First-principles data

When ZnO (0001) contacted by Ca2N is calculated with DFT (r2SCAN), the interfacial energy is -4.81 J m⁻². We ran r2SCAN+rVV10 with HSE06 band edges on 1L-MoS2/1L-MoTe2 (remark: this method failed a lab check: barrier for holes) and found that its valence band offset ΔEv (positive if lower in the top layer) is 1.097 eV. We ran r2SCAN+rVV10 with HSE06 band edges on P4/nmm WO3(001) on Fd-3m Y2Ti2O7(100) and found that its valence band offset ΔEv (positive if lower in the substrate) is -1.19 eV and its conduction band offset ΔEc (positive if lower in the substrate) is -4.02 eV. When SnW on amorphous Al2O3 is calculated with r2SCAN with HSE06 band edges (remark: a learned potential made the glass; doubtful), the EF − Ev at the interface is 4.018 eV.